With ωB97X, we obtain for HSbS₂ in C2/m a lowest photon energy hν with α ≥ 10 μm⁻¹ of 6.788 eV, a 589 nm reflectivity of 14.44 %, a refractive index at 589 nm of 2.225, an extinction coefficient at 589 nm of 0.000, a refractive index at 193 nm of 2.899 and an extinction coefficient at 193 nm of 0.000.
Calculations on CaMgAl₂O₅ in Cm with r2SCAN yield a lowest photon energy hν with α ≥ 10 μm⁻¹ of 6.267 eV, a 589 nm reflectivity of 7.713 %, a refractive index at 589 nm of 1.769, an extinction coefficient at 589 nm of 0.000, a refractive index at 193 nm of 2.064 and an extinction coefficient at 193 nm of 0.174.
With HSE06+D3(BJ), we obtain for Se in P1̄ (under 1 GPa pressure) a lowest photon energy hν with α ≥ 10 μm⁻¹ of 1.992 eV, a 589 nm reflectivity of 40.02 %, a refractive index at 589 nm of 4.322, an extinction coefficient at 589 nm of 0.708, a refractive index at 193 nm of 1.547 and an extinction coefficient at 193 nm of 1.506. Measurements on Se (amorphous, glassy) at ambient pressure find a refractive index of 2.93 (at 589.3 nm).
With MN12-SX, we obtain for Al₂SeSCl₂ in Pm (uniaxially strained by -2.4% along [010]) a lowest photon energy hν with α ≥ 10 μm⁻¹ of 5.620 eV, a 589 nm reflectivity of 11.25 %, a refractive index at 589 nm of 2.009, an extinction coefficient at 589 nm of 0.000, a refractive index at 193 nm of 3.067 and an extinction coefficient at 193 nm of 0.609.
With HSE06, we obtain for BaLaAgSe3 in P21/m a lowest photon energy hν with α ≥ 10 μm⁻¹ of 3.289 eV, a 589 nm reflectivity of 20.12 %, a refractive index at 589 nm of 2.627, an extinction coefficient at 589 nm of 0.002, a refractive index at 193 nm of 2.234 and an extinction coefficient at 193 nm of 1.642.
Calculations on AuAl₃In₂Se₈ in P4̄ with r2SCAN yield a lowest photon energy hν with α ≥ 10 μm⁻¹ of 2.776 eV, a 589 nm reflectivity of 23.25 %, a refractive index at 589 nm of 2.850, an extinction coefficient at 589 nm of 0.181, a refractive index at 193 nm of 2.411 and an extinction coefficient at 193 nm of 1.912.
Calculations on InSiTe₃ in P3̄1m (+3% [112̄0]/[11̄00] shear strain) with rev-vdW-DF2 yield a lowest photon energy hν with α ≥ 10 μm⁻¹ of 1.172 eV, a 589 nm reflectivity of 41.77 %, a refractive index at 589 nm of 3.750, an extinction coefficient at 589 nm of 1.788, a refractive index at 193 nm of 0.956 and an extinction coefficient at 193 nm of 2.308.
Calculations on TiGeO₄ in I4̄ with CAM-B3LYP yield a lowest photon energy hν with α ≥ 10 μm⁻¹ of 9.749 eV, a 589 nm reflectivity of 3.617 %, a refractive index at 589 nm of 1.470, an extinction coefficient at 589 nm of 0.000, a refractive index at 193 nm of 1.573 and an extinction coefficient at 193 nm of 0.000.
Calculations on Na₃Ag₃Bi₂ in R3̄m with Hartree-Fock yield a lowest photon energy hν with α ≥ 10 μm⁻¹ of 5.466 eV, a 589 nm reflectivity of 20.31 %, a refractive index at 589 nm of 2.641, an extinction coefficient at 589 nm of 0.000, a refractive index at 193 nm of 4.931 and an extinction coefficient at 193 nm of 2.656.
Calculations on CsRbK₂Sr₄Bi₄ in I4mm with r2SCAN yield a lowest photon energy hν with α ≥ 10 μm⁻¹ of 2.045 eV, a 589 nm reflectivity of 29.44 %, a refractive index at 589 nm of 3.279, an extinction coefficient at 589 nm of 0.527, a refractive index at 193 nm of 1.000 and an extinction coefficient at 193 nm of 1.182.
With r2SCAN, we obtain for Pb₄GeS₅ in I4 (-1.6% (001) biaxial strain) a lowest photon energy hν with α ≥ 10 μm⁻¹ of 1.687 eV, a 589 nm reflectivity of 44.50 %, a refractive index at 589 nm of 4.764, an extinction coefficient at 589 nm of 1.052, a refractive index at 193 nm of 1.064 and an extinction coefficient at 193 nm of 1.850.
With evGW0@r²SCAN, we obtain for Ag₄C₄N₄Te₃S in Pm a lowest photon energy hν with α ≥ 10 μm⁻¹ of 3.863 eV, a 589 nm reflectivity of 13.33 %, a refractive index at 589 nm of 2.150, a refractive index at 193 nm of 2.054 and an extinction coefficient at 193 nm of 1.532.
Calculations on H2Ca2O3 in P-3m1 (-0.8% uniaxial strain along [11-20]) with rev-vdW-DF2 yield a lowest photon energy hν with α ≥ 10 μm⁻¹ of 5.004 eV, a 589 nm reflectivity of 8.292 %, a refractive index at 589 nm of 1.809, an extinction coefficient at 589 nm of 0.000, a refractive index at 193 nm of 1.891 and an extinction coefficient at 193 nm of 0.431.
With PBEsol, we obtain for ordered Ba₀.₅Sr₀.₅O₂ in C2/m (under 4 GPa pressure) a lowest photon energy hν with α ≥ 10 μm⁻¹ of 5.921 eV, a 589 nm reflectivity of 11.26 %, a refractive index at 589 nm of 2.010, an extinction coefficient at 589 nm of 0.000, a refractive index at 193 nm of 2.615 and an extinction coefficient at 193 nm of 0.427.
Calculations on Ra₂SH₂ in I4/mmm with LDA yield a lowest photon energy hν with α ≥ 10 μm⁻¹ of 3.130 eV, a 589 nm reflectivity of 20.39 %, a refractive index at 589 nm of 2.646, an extinction coefficient at 589 nm of 0.043, a refractive index at 193 nm of 1.508 and an extinction coefficient at 193 nm of 1.624.
With LAK, we obtain for Mg₂Ti₂Ir₂InAl in P4̄m2 (-1% (001) biaxial strain) a lowest photon energy hν with α ≥ 10 μm⁻¹ of 1.579 eV, a 589 nm reflectivity of 56.62 %, a refractive index at 589 nm of 5.837, an extinction coefficient at 589 nm of 2.659, a refractive index at 193 nm of 1.465 and an extinction coefficient at 193 nm of 2.473.
Calculations on MgPbP₂ in I4̄2d (uniaxially strained by +0.8% along [001]) with GAM yield a lowest photon energy hν with α ≥ 10 μm⁻¹ of 1.445 eV, a 589 nm reflectivity of 34.92 %, a refractive index at 589 nm of 3.163, an extinction coefficient at 589 nm of 1.452, a refractive index at 193 nm of 1.540 and an extinction coefficient at 193 nm of 2.159.
Calculations on KSc₂NbO₆ in R3 with HSE06 yield a lowest photon energy hν with α ≥ 10 μm⁻¹ of 5.342 eV, a 589 nm reflectivity of 11.78 %, a refractive index at 589 nm of 2.045, an extinction coefficient at 589 nm of 0.000, a refractive index at 193 nm of 2.695 and an extinction coefficient at 193 nm of 0.650.
With r²SCAN0, we obtain for RbMgBiCl₆ in P312 (under 3 GPa pressure) a lowest photon energy hν with α ≥ 10 μm⁻¹ of 6.063 eV, a 589 nm reflectivity of 8.272 %, a refractive index at 589 nm of 1.808, an extinction coefficient at 589 nm of 0.000, a refractive index at 193 nm of 2.729 and an extinction coefficient at 193 nm of 0.843.
Calculations on MgB2GeO6 in R-3 (at 2 GPa) with r2SCAN yield a lowest photon energy hν with α ≥ 10 μm⁻¹ of 6.606 eV, a 589 nm reflectivity of 7.856 %, a refractive index at 589 nm of 1.779, an extinction coefficient at 589 nm of 0.000, a refractive index at 193 nm of 2.103 and an extinction coefficient at 193 nm of 0.099.
With r²SCAN0, we obtain for Y₂VAsO₈ in I4̄ a lowest photon energy hν with α ≥ 10 μm⁻¹ of 5.822 eV, a 589 nm reflectivity of 10.53 %, a refractive index at 589 nm of 1.961, an extinction coefficient at 589 nm of 0.000, a refractive index at 193 nm of 2.434 and an extinction coefficient at 193 nm of 0.622.
With LDA, we obtain for 4H-SnS₂ (under 8 GPa pressure) a lowest photon energy hν with α ≥ 10 μm⁻¹ of 1.980 eV, a 589 nm reflectivity of 41.50 %, a refractive index at 589 nm of 4.495, an extinction coefficient at 589 nm of 0.732, a refractive index at 193 nm of 1.876 and an extinction coefficient at 193 nm of 2.773. In the lab, SnS2 (P-3m1) at ambient pressure shows a refractive index of 2.85 (in the basal plane).
With optB88-vdW+U, we obtain for ordered ZnSe₀.₁₂₅Te₀.₈₇₅ in Pmm2 a lowest photon energy hν with α ≥ 10 μm⁻¹ of 2.391 eV, a 589 nm reflectivity of 30.87 %, a refractive index at 589 nm of 3.480 and a refractive index at 193 nm of 1.389.
Calculations on Mg₂ZnCdO₄ in C2/m (at the lattice parameters of Mg₂ZnGeO₄) with r2SCAN yield a lowest photon energy hν with α ≥ 10 μm⁻¹ of 3.826 eV, a 589 nm reflectivity of 11.32 %, a refractive index at 589 nm of 2.014, an extinction coefficient at 589 nm of 0.000, a refractive index at 193 nm of 2.065 and an extinction coefficient at 193 nm of 0.605.